Computed values

Compound, Symmetry, System, Method, Remark, ¹⁷⁷Hf Fermi contact hyperfine interaction [MHz], Dipolar ¹⁷⁷Hf hyperfine coupling constant T (A∥ = a_iso + 2T) [MHz]
monoclinic HfO2, P21/c, "Ba on Hf's site next to C on O's site, charge +1, spin 1/2, on the O site with 3 Hf at a mean 2.08 Å, about C1 symmetry, nucleus: Hf with 7 O at 2.03 to 2.24 Å and 1 C at 2.46 Å, 2.46 Å from the atom with the most spin", r²SCAN on HSE06 geometries, this charge is never the stable one; the isotropic part lacks core polarization, -17.2, 2.12